{"formula": "orthorhombic In3GaAl3As7", "sg": "Imm2", "case": "neutral Va_As (site 6 of 7), 28-atom supercell, referenced to the pure elements", "xc": "PET-MAD-S 1.6 (machine-learned potential)", "E_f [eV]": 2.99}
{"formula": "Sr3Rh4Zn2", "sg": "C2/m", "case": "(110) surface, 8.0 Å film", "xc": "rev-vdW-DF2", "density of states N(E) averaged over approximately E_F ± 0.2 eV [states/eV per atom]": 0.874}
{"formula": "trigonal BaBe2ZnB2O6F2", "sg": "P-3", "case": "neutral B_Be, 42-atom supercell, referenced to the pure elements", "xc": "r²SCAN+rVV10", "E_f [eV]": 4.99}
{"formula": "rhombohedral PbSnO3", "sg": "R-3c", "case": "(11-20) surface, 8.7 Å thick", "xc": "DFT-PBEsol", "specific surface energy [J/m²]": 1.10}
{"formula": "tetragonal CaLa2In9", "sg": "P4/mmm", "case": "neutral Va_La, simulation box of 24 atoms", "xc": "DFT-HSE06", "density of states N(E) averaged over approximately E_F ± 0.4 eV [states/eV per atom]": 0.458}
{"formula": "rhombohedral LaPt4CuGa2", "sg": "R-3m", "xc": "r²SCAN+D3(BJ)", "formation energy per atom [eV/atom]": -0.77}
{"formula": "monoclinic TaWMo3", "sg": "Cm", "xc": "EAM (force field)", "remark": "without LO-TO splitting", "highest-frequency Γ mode without LO–TO splitting [1/cm]": 255}
{"formula": "Zr5Si3", "sg": "P-31m", "case": "Ge substituting for Si, 1 in 18", "xc": "r²SCAN+SOC", "remark": "doubtful: it includes the strain energy of another functional's geometry", "ΔE_sub [eV]": -0.02}